Computed values

rev-vdW-DF2 gives substitutional Ga at the Si site 3.4 Å below the Si/Ti-terminated TiSi(210) surface (axes labelled so that b < c < a) a height of the gallium atom over the uppermost atoms of the pristine surface of -3.33 angstrom, a Ga off-centering distance of 0.06 angstrom, a shortest Ga–Si distance of 2.42 angstrom, a shortest Ga–Ti distance of 2.56 angstrom, a Bader charge on Ga of -0.94 e and a maximum displacement of the host atoms of 0.08 angstrom.